Ta4BC (I422, no. 97) by TPSS => density of states within about 0.4 eV of the Fermi energy 0.430 states/eV per atom
tantalum niobium nitride (TaNbN2) (Pmm2, no. 25) by DFT-PBE => density of states within about 0.4 eV of the Fermi energy 0.091 states/eV per atom
PdZnAl4 (R-3m), neutral Pd-on-Zn antisite, 24-atom cell by DFT-PBEsol => density of states within about 0.4 eV of the Fermi energy 0.320 states/eV per atom
NbTiCaBaO6 (P4mm, no. 99) by DFT (LDA) => density of states within about 0.4 eV of the Fermi energy 0.209 states/eV per atom
tin indium selenide (Sn2In2Se5) (Cm, no. 8) by revPBE => density of states within about 0.4 eV of the Fermi energy 0.269 states/eV per atom
beta1-AlCu3, neutral Cu vacancy (next to 4 Al and 4 Cu), 32 atoms per supercell by r2SCAN+D3(BJ)-ATM => density of states within about 0.4 eV of the Fermi energy 0.270 states/eV per atom
rock-salt HfN (Fm-3m), Sn substituting for Hf, 1 in 27 by DFT-r2SCAN => density of states within about 0.4 eV of the Fermi energy 0.277 states/eV per atom
ScGaAl2As4 (I4/mmm) by LAK (remark: doubtful) => density of states within about 0.4 eV of the Fermi energy 0.324 states/eV per atom
AlInB2P4 (R3m, no. 160), neutral P vacancy (next to 1 Al and 3 B), 32 atoms per supercell by DFT-PBE => density of states within about 0.4 eV of the Fermi energy 0.131 states/eV per atom
W4Ge3Si5 (Cm, no. 8), Mo incorporated on the W sublattice (site 2 of 4), 1-in-12 replacement by r2SCAN+SOC => density of states within about 0.4 eV of the Fermi energy 0.140 states/eV per atom
NbTaCN (P3m1, no. 156) by DFT-PBEsol => density of states within about 0.4 eV of the Fermi energy 0.379 states/eV per atom
Na-Bi compound NaBi (P4/mmm, no. 123) by DFT (LDA) => density of states within about 0.4 eV of the Fermi energy 0.395 states/eV per atom
hafnium zirconium carbide (Hf3Zr2C5) (R-3m, no. 166) by DFT-PBE => density of states within about 0.4 eV of the Fermi energy 0.153 states/eV per atom
PbSiGe2 (R3m), Ga substituting for Pb, 25% Ga by DFT (LDA) => density of states within about 0.4 eV of the Fermi energy 0.145 states/eV per atom
α-Co2Si, neutral Co on the Si site, 24 atoms per supercell by DFT-PBE => density of states within about 0.4 eV of the Fermi energy 0.950 states/eV per atom, spin polarization near the Fermi level -21.93 %, total spin magnetic moment of the cell 11.56 μ_B, largest atomic spin magnetic moment 1.823 μ_B
orthorhombic CrAs, (010) face, 3.6 Å thick by DFT-r2SCAN => density of states within about 0.4 eV of the Fermi energy 0.310 states/eV per atom, spin polarization near the Fermi level 84.43 %, largest atomic spin magnetic moment 3.023 μ_B